First-principles data

Crystal, System, Theory, Remark, Result
rhombohedral BaTiO3, "Al at the Ti position, growth conditions chosen to minimise the dopant's formation energy, chemical potentials of -7.01 eV (Al) and -8.9 eV (Ti) referenced to the elements", r2SCAN with HSE06 band edges + a polaron self-interaction correction, not checked against measurements, formation energy E_f of the defect with charge 0 for a Fermi level at the top of the valence band 1.75 eV
the Σ17 (223)[1-10] symmetric tilt grain boundary in fcc Ag, -, DFT (r2SCAN), a lower structure may exist, "largest interstitial void radius, measured to the nearest nucleus 2.24 Å"
F interstitial in 5:1:3 (In:Ga:Zn) amorphous In-Ga-Zn oxide, "net charge -1, twofold-coordinated fluoride, In–F = 2.14 Å, Zn–F = 2.21 Å", DFT (r2SCAN), a learned potential made the glass, highest harmonic LVM wavenumber of the defect in a rigid host 374 cm-1; atoms-in-molecules (AIM) charge on that fluorine atom -0.81 e
iPrOH adsorbed on bare Cu2O(111), "non-dissociative adsorption, θ = 0.81 nm⁻²", r2SCAN+rVV10, -, net Bader charge of the adsorbate 0.06 e; change in vacuum level on adsorption -0.79 eV